Calculated properties

3C-silicon carbide (#216), Sc<sub>Si</sub> defect, 3C polytype, charge 0, spin 1/2, about C3v symmetry, nucleus: C with 3 Si at 1.87 Å and 1 Sc at 2.17 Å, with the most spin / DD-PBE0 on HSE06 geometries / ¹³C isotropic hyperfine parameter a<sub>iso</sub> 49.3 MHz / anisotropic ¹³C HFC A<sub>aniso</sub> (A∥ = A<sub>iso</sub> + 2A_aniso) 50.9 MHz / net spin within the atom's Voronoi cell 0.527 electrons
carbon (C) (#227), (B<sub>C</sub> + C<sub>i</sub>) complex, charge 0, spin 1/2, about Cs symmetry, nucleus: C with 4 C at 1.49 to 1.55 Å, 3.41 Å from the atom with the most spin, mean of 2 alike / r2SCAN on HSE06 geometries (remark: in a test radical the isotropic part was over 25% off the all-electron value) / ¹³C isotropic hyperfine parameter a<sub>iso</sub> 15.3 MHz / anisotropic ¹³C HFC A<sub>aniso</sub> (A∥ = A<sub>iso</sub> + 2A_aniso) 1.69 MHz